Simulation summary

Within SevenNet-0 (machine-learned potential), the (110) surface of Y3RhPd2InSn2 (Amm2) (7.1 Å film) is found to have a specific surface energy of 1.11 J/m².
Within r²SCAN, a (110)-oriented Pd$_4$Au$_3$ surface (Immm, orthorhombic) (11.4 Å thin film) is found to have a specific surface energy of 1.30 J/m².
a (110)-oriented Mg$_4$La$_2$AuAg surface (Amm2, orthorhombic) (9.9 Å thin film) was studied in HSE (remark: doubtful: it includes the strain energy of another functional's geometry), where its specific surface energy equals 1.10 J/m².
a (11$\bar{2}$0)-oriented Ga$_5$N$_2$As$_2$Sb surface (R3m, rhombohedral) (7.4 Å thin film) was studied in GGA-PBEsol, where its specific surface energy equals 0.04 J/m².
a (100)-oriented K$_2$CdSnS$_4$ surface (I$\bar{4}$, tetragonal) (10.9 Å thin film) was studied in GGA-PBEsol, where its specific surface energy equals 0.25 J/m².
In the lab, Cu0.4Au0.6 (alloy) shows a mean surface energy of 0.91 J/m² (1123 K). a (001)-oriented Au$_3$Cu$_2$ surface (C2/m, monoclinic) (8.9 Å thin film) was studied in r2SCAN+SOC (remark: doubtful: it includes the strain energy of another functional's geometry), where its specific surface energy equals 1.20 J/m².
a (110)-oriented L10 CoNi surface (P4/mmm, tetragonal) (6.9 Å thin film) was studied in LDA (remark: doubtful: it includes the strain energy of another functional's geometry), where its specific surface energy equals 3.00 J/m².
a (010)-oriented monocalcium aluminate surface (P2$_1$/m, monoclinic) (3.8 Å thin film) was studied in LDA (remark: doubtful: it includes the strain energy of another functional's geometry), where its specific surface energy equals 1.33 J/m².